Simulation summary

AgV (space group P4/nmm, no. 129), under an applied pressure of 16 GPa by r2SCAN → density of states within about 0.2 eV of the Fermi energy 0.876 states/eV per atom, average electron speed at the Fermi level 3.386 10⁵ m/s
HfSiCSn (space group P3m1, no. 156) by r2SCAN → density of states within about 0.2 eV of the Fermi energy 0.533 states/eV per atom, average electron speed at the Fermi level 2.941 10⁵ m/s